First-principles data

[GGA-PBEsol] AlBPSb (space group P3m1): S-wave velocity of the polycrystalline material = 3.765 km s⁻¹, Debye temperature (elastic) = 463.0 K
[EAM (force field)] cubic PtAuCu6 (space group Fm-3m, no. 225): S-wave velocity of the polycrystalline material = 1.687 km s⁻¹, Debye temperature (elastic) = 244.5 K
[GGA-PBEsol] trigonal BeZnSeTe (space group P3m1, no. 156), -0.5% biaxial strain in the (0001) plane: S-wave velocity of the polycrystalline material = 2.536 km s⁻¹, Debye temperature (elastic) = 300.2 K
[GGA-PBEsol] trigonal ordered In0.5Al0.5P (space group P3m1, no. 156): S-wave velocity of the polycrystalline material = 3.159 km s⁻¹, Debye temperature (elastic) = 370.0 K
[GGA-PBEsol] monoclinic ordered NbAs0.5P1.5 (space group Cm, no. 8): S-wave velocity of the polycrystalline material = 4.188 km s⁻¹, Debye temperature (elastic) = 545.9 K
[PET-OMAD-S (machine-learned potential)] trigonal CsRb2I3 (space group P-3m1, no. 164): S-wave velocity of the polycrystalline material = 1.311 km s⁻¹, Debye temperature (elastic) = 123.8 K
[GGA-PBEsol] cubic ordered Cs0.75Rb0.25I (space group Pm-3m, no. 221): S-wave velocity of the polycrystalline material = 1.108 km s⁻¹, Debye temperature (elastic) = 97.34 K
[PET-OMAD-S (machine-learned potential)] cubic Zn4Se3O (space group P-43m, no. 215): S-wave velocity of the polycrystalline material = 2.369 km s⁻¹, Debye temperature (elastic) = 294.9 K
[DFT-LDA] cubic HfZn3 (space group Fm-3m, no. 225): S-wave velocity of the polycrystalline material = 2.055 km s⁻¹, Debye temperature (elastic) = 283.3 K
[GGA-PBEsol] trigonal ordered In0.5Ga0.5N (space group P3m1, no. 156), -3% biaxial strain in the (0001) plane: S-wave velocity of the polycrystalline material = 3.228 km s⁻¹, Debye temperature (elastic) = 460.6 K
[GGA-PBEsol] Cd4SeS3 (space group Cm): S-wave velocity of the polycrystalline material = 1.803 km s⁻¹, Debye temperature (elastic) = 205.3 K
[GGA-PBE] ZrTi2B6 (space group R-3m): S-wave velocity of the polycrystalline material = 6.914 km s⁻¹, Debye temperature (elastic) = 1077 K
[PET-OMAD-S (machine-learned potential)] tetragonal ordered HfNiSn0.5Ge0.5 (space group P-4m2, no. 115): S-wave velocity of the polycrystalline material = 2.623 km s⁻¹, Debye temperature (elastic) = 336.1 K
[PET-OMAD-S (machine-learned potential)] tetragonal RuOsAl2 (space group P4/mmm, no. 123): S-wave velocity of the polycrystalline material = 3.113 km s⁻¹, Debye temperature (elastic) = 436.9 K
[GGA-PBEsol] tetragonal TiSiC2 (space group P-4m2, no. 115), -3% biaxial strain in the (110) plane: S-wave velocity of the polycrystalline material = 4.254 km s⁻¹, Debye temperature (elastic) = 635.6 K
[GGA-PBE] cubic K4ClF3 (space group Pm-3m, no. 221): S-wave velocity of the polycrystalline material = 2.484 km s⁻¹, Debye temperature (elastic) = 285.2 K